Simulation summary

PBEsol on HSE06 bands+SOC gives chair graphane (CH) a hole mobility at 300 K (mean over directions) of 418.6 cm²/(V s) and a hole mobility at 300 K (in the basal plane) of 627.8 cm²/(V s).
HSE06 hybrid DFT gives KNa₂TlBrCl₃ [Pm] ((001) plane strained biaxially by +1.5%) a volume of 29.3 Å³ per atom.
HSE12+SOC gives SrMgAuGe₂ [I4̄m2] a density of states within about 0.4 eV of the Fermi level of 0.191 states/eV per atom.
GGA-PBEsol predicts that LiScPb2O6 [R3] has a formation energy of -1.73 eV per atom.
GW (G0W0@r²SCAN) predicts that GeClI [Pnma] has a computed smallest direct gap of 3.718 eV.
DFT-LDA gives In₆GaAs₃Sb₄ [Cm] a computed band gap of 0.00 eV.
optB88-vdW gives SnSeTe [P3̄m1] (lattice fixed to that of PtSeTe) (remark: without LO-TO splitting) a highest zone-center phonon of 202 cm⁻¹.
r2SCAN meta-GGA predicts that Ga₂AlAs₃ [Cmc2₁] has a static dielectric constant of 11.9.